First-principles data

RhCuTe4 (P2/m) was studied in r2SCAN, where its minimum distance from Cu to its nearest neighbors equals 2.579 Å and its longest Cu–neighbour distance in the first coordination sphere equals 3.106 Å.

Within r²SCAN+D3(BJ), CuCl3 (C2/m) is found to have a minimum distance from Cu to its nearest neighbors of 2.326 Å and a longest Cu–neighbour distance in the first coordination sphere of 2.332 Å.

Cu2B2S3Se (C2) was studied in r2SCAN, where its minimum distance from Cu to its nearest neighbors equals 2.252 Å and its longest Cu–neighbour distance in the first coordination sphere equals 2.376 Å.

LaCuSnS3 (P2_1/m) was studied in PBEsol, where its minimum distance from Cu to its nearest neighbors equals 2.309 Å and its longest Cu–neighbour distance in the first coordination sphere equals 2.450 Å.

Within r2SCAN, Cu2HgSiSeTe3 (Cm) is found to have a minimum distance from Cu to its nearest neighbors of 2.428 Å and a longest Cu–neighbour distance in the first coordination sphere of 2.584 Å.